Simulation summary

According to optB88-vdW//rev-vdW-DF2, CH3 on O/Mo(110) at an O precoverage of 8.0 atoms/nm² (1.12 nm² of surface per periodic cell) (remark: the same calculation in rev-vdW-DF2 missed its lab check on clean surfaces) has an adsorbate binding energy (negative = attractive) of -2.19 eV and an E_ads − E_ads(clean surface), positive if weaker of 0.38 eV.